Q: What does DFT (PBEsol) give for LiTl8YCu6F24 (Pm-3)?
A: The bulk modulus K is 56 GPa.

Q: What does r2SCAN meta-GGA give for La2MgSi2 (P4/mbm)?
A: The bulk modulus K is 65 GPa.

Q: What does r2SCAN meta-GGA give for MgHf4MoN6 (C2/m)?
A: The bulk modulus K is 263 GPa.

Q: What does r2SCAN meta-GGA give for DyPtIn (P-62m)?
A: The bulk modulus K is 112 GPa.

Q: What does r2SCAN meta-GGA give for Ti4GeO10 (I41/a)?
A: The bulk modulus K is 195 GPa.

Q: What does r2SCAN meta-GGA give for Y5SiSe4 (Immm)?
A: The bulk modulus K is 79 GPa.

Task: estimate the r2SCAN meta-GGA result for Cs4KTiWO3F9 (Pm).
Answer: bulk modulus K 27 GPa

Q: What does r2SCAN+rVV10 give for Li2Mg10N3F13 (I4/mmm)?
A: The bulk modulus K is 105 GPa.

Task: estimate the r2SCAN meta-GGA result for RhPtSiAs (Pmn21).
Answer: bulk modulus K 181 GPa

Q: What does r2SCAN meta-GGA give for (NH4)3KSn4F12 (P1)?
A: The bulk modulus K is 10 GPa.

Task: estimate the DFT (PBEsol) result for NbNi6IrPt3ZnAl8 (Imm2).
Answer: bulk modulus K 193 GPa

Task: estimate the r2SCAN meta-GGA result for CdZr4N3 (P63/mmc).
Answer: bulk modulus K 173 GPa

Q: What does r2SCAN meta-GGA give for A-site-ordered perovskite LaCu3V4O12?
A: The bulk modulus K is 229 GPa.

Task: estimate the r2SCAN meta-GGA result for K2ZnSiSe4 (I-42m).
Answer: bulk modulus K 27 GPa

Task: estimate the r2SCAN meta-GGA result for Rh7PdZn6Te (P4mm).
Answer: bulk modulus K 178 GPa

Task: estimate the r2SCAN meta-GGA result for Sc4Hf3ZrFe16 (R3m).
Answer: bulk modulus K 136 GPa